Simulation summary

Formula  Symmetry  Case  Functional  Remark  Total energy with respect to the ferromagnetically initialised solution [meV per Co atom]
ScZr5Co6  Immm  no spin  DFT (r2SCAN)  doubtful: it includes the strain energy of another functional's geometry  333.5
Rb2CoF4  I4/mmm  spins alternating (001) planes  DFT (r2SCAN)  doubtful: it includes the strain energy of another functional's geometry  -0.49
TaCo4Au  F-43m  spin polarisation off  RPA@PBEsol  doubtful: it includes the strain energy of another functional's geometry  68.57
Co5Ag3  P3m1  spin polarisation off  vdW-DF  doubtful: it includes the strain energy of another functional's geometry  329.3